First-principles data

Q: What does ωB97M-V/SMD//B3LYP-D4 with no outer waters give for [Ru(C$_{2}$H$_{6}$O$_{7}$P$_{2}$)(H$_{2}$O)$_{4}$]⁰(aq) (octahedral, singlet, ligand bound by 2 phosphoryl O, protonated at alcohol O and phosphoryl O ×2; ligand, in any protonation state: 1-hydroxyethane-1,1-diphosphonate)?
A: The intrinsic atomic orbital charge on Ru is 0.90 e, the intrinsic atomic orbital charge on the 1-hydroxyethane-1,1-diphosphonate ligand is -1.41 e, the mean intrinsic atomic orbital charge per water ligand is 0.13 e and the intrinsic atomic orbital charge on the most positive H is 0.435 e.